Compound, Space group, System, Functional, Calculated band-gap energy [eV], observed
intermetallic Co₂Ga₃, "P3̄m1, no. 164", -, DFT-HSE06, 0.00, -
Ga₂O₆BrCl, "R3m, no. 160", -, mTASK, 4.81, -
intermetallic ZrNbPt₂Pd₄, "P4/mmm, no. 123", -, DFT-HSE06, 0.00, -
Cd₂SnSe₃S, "Cm, no. 8", -, DFT-r2SCAN, 1.60, -
zirconium manganese oxide ZrMnO₄, "P2₁/c, no. 14", keeping the TiMnO₄ lattice, DFT-HSE06, 2.74, -
gray arsenic, "R3̄m, no. 166", -1% uniaxial deformation along [11̄00], DFT (LDA), 0.00, unstrained As (grey amorphous): band gap 1.2 eV (300 K)
potassium thallium iodide KTlI₂, "R3̄m, no. 166", under an applied pressure of 4 GPa, DFT-HSE06, 3.56, -
intermetallic Y₄Ir₃Au, "P4/mmm, no. 123", +2% uniaxial deformation along [100], BLYP, 0.00, -
Zn₄Si₃GeO₁₂, "P1̄, no. 2", under an applied pressure of 2.5 GPa, DFT-HSE06, 5.42, -
copper silver molybdenum telluride CuAg₃Mo₂Te₈, "F222, no. 22", +1% equibiaxial strain in (010), DFT-HSE06, 0.53, -
C₁₀H₁₀Br₂N₂Pd, "C2/m, no. 12", "(100) biaxial strain, ε∥ = -3%, ε⊥ = 0", rVV10, 1.73, -
Lu₂NBi, "P4/nmm, no. 129", -, DFT-r2SCAN, 0.00, -